DFT results

According to DFT (r2SCAN), a (0001) slab of LiDySn (space group P6_3mc) (outermost layer 4 Dy, subsurface Li) has an E_vac − EF of 2.91 eV. At the DFT (r2SCAN) level, a (111) slab of MgCu4In (space group F-43m) (outermost layer Mg, subsurface Cu) shows an E_vac − EF of 3.93 eV. At the DFT (r2SCAN) level, a (111) slab of L21 Rh2MnGe (outermost layer Rh, subsurface Ge) shows an E_vac − EF of 4.25 eV. At the r²SCAN+rVV10 level, the (110) surface of Pr4Bi3 (space group I-43d) (ending in Pr over Bi) shows an E_vac − EF of 3.15 eV. According to DFT (r2SCAN), a (0001) slab of Ti6SiAs2 (space group P-62m) (outermost layer Ti3As2, subsurface Ti3Si) has an E_vac − EF of 3.87 eV. According to DFT (r2SCAN), a (001) slab of Zr2Pd2GaBi (space group I-42d) (outermost layer a half-occupied layer of Pd, subsurface Zr) has an E_vac − EF of 3.74 eV. According to DFT (r2SCAN), a (103) slab of Ca2Co6P5 (space group I4/mmm) (outermost layer a half-occupied layer of Co, subsurface a half-occupied layer of P, P, a half-occupied layer of Co and P) has an E_vac − EF of 4.36 eV. At the DFT (r2SCAN) level, a (110) slab of Ca2Pd2Sb (space group C2/c) (outermost layer a half-occupied layer of Ca, subsurface Pd) shows an E_vac − EF of 2.34 eV. According to DFT (r2SCAN), the (001) surface of ZrRhZn (space group Cmcm) (ending in ZrRh over Zn) has an E_vac − EF of 3.74 eV. According to DFT (r2SCAN), a (100) slab of HoTl3 (space group Pm-3m) (outermost layer 2 Tl, subsurface HoTl) has an E_vac − EF of 4.11 eV. At the DFT (r2SCAN) level, a (100) slab of CaRhIn4 (space group Pmma) (outermost layer a half-occupied layer of In, subsurface In and CaRhIn) shows an E_vac − EF of 4.15 eV. At the DFT (r2SCAN) level, a (001) slab of Mn5GeB2 (space group I4/mcm) (outermost layer 2 Mn, subsurface MnB2) shows an E_vac − EF of 3.49 eV.